Compound & Symmetry & System & measured & Functional & Remark & Result \\
\hline
TaNbGe & No. 156 & - & - & PBEsol & - & B$_0$ 169 GPa \\
Ti$_2$CSn MAX phase & - & - & - & PBEsol & - & E$_f$ -0.83 eV atom⁻¹ \\
ScInN$_2$ & No. 166 & -1.2% biaxial strain in the (10-10) plane & - & PBEsol & - & volume 11.7 Å³/atom \\
AlB$_2$N$_2$P & No. 156 & -1% biaxial strain in the (0001) plane & - & r2SCAN & - & (0001) out-of-plane strain 0.279 % \\
RuGe$_2$ & No. 139 & - & - & r2SCAN & - & magnetic moment 0.25 μB per atom \\
baddeleyite TiO$_2$ & - & - & TiO2 (rutile, P42/mnm): highest zone-centre phonon 826 cm⁻¹ (Raman-active B2g mode) & PBEsol & without LO-TO splitting & highest phonon wavenumber at q = 0 (without LO–TO splitting) 778 cm^-1 \\
NbTa$_3$ & No. 123 & - & - & PBEsol & - & volume 17.6 Å³/atom \\
NiCuSn & No. 156 & - & - & PET-OMat-S (machine-learned potential) & without LO-TO splitting & highest phonon wavenumber at q = 0 (without LO–TO splitting) 215 cm^-1 \\
CuAgAl2S4 & I-4 & - & - & LDA & - & volume 18.8 Å³/atom \\
half-Heusler NbCoSn & - & - & - & PBEsol & - & E$_f$ -0.39 eV atom⁻¹ \\
B3 BeTe & - & - & - & PBEsol & - & m$_e$* 0.34 m_0 \\
K$_2$HBr & No. 123 & - & - & PET-OMAD-S (machine-learned potential) & - & volume 31.1 Å³/atom \\